Computed values

PbGeSi14 (P-42m), Si-site Al (site 5 of 5), 1 in 28 / PBE / substitution energy: 0.36 eV
PbLi2GeS4 (I-42m), Ge-site Al, 1 in 4 / PET-MAD-S 1.6 (machine-learned potential) / substitution energy: -1.40 eV
Ge5Si7 (R3), Ge-site Sb (site 5 of 5), 1 in 10 / PET-OMat-S (machine-learned potential) / substitution energy: 0.78 eV
Al4Li9 (P-1), Al-site Fe (site 2 of 2), 1 in 8 / PBE / substitution energy: 1.80 eV
TiO2-II, Ti-site Bi, 1 in 8 / r2SCAN / substitution energy: 7.81 eV
CaMgNi4 (F-43m), Cd substituting for Mg, 1 in 4 / PBE (remark: doubtful: it includes the strain energy of another functional's geometry) / substitution energy: 0.20 eV
NbTaN2 (P-6), N-site H, 1 in 18 / PET-OMat-S (machine-learned potential) / substitution energy: 2.57 eV
cubic WO3, O-site N, 1 in 24 / LAK (remark: doubtful: it includes the strain energy of another functional's geometry) / substitution energy: 4.97 eV